- GaAl5P6 (Pmm2), on the lattice of GaAl5As6: r²SCAN lowest zone-center optical phonon frequency (negative if imaginary) 90.00 1/cm, orientationally averaged electronic relative permittivity ε$_r$,∞ 7.937, n$_{avg}$ (long-wavelength limit, mean over directions) 2.817
- LiMg2Pt (Fm-3m), -1% biaxial strain in the (001) plane: PET-OMAD-S (machine-learned potential) lowest zone-center optical phonon frequency (negative if imaginary) 160.6 1/cm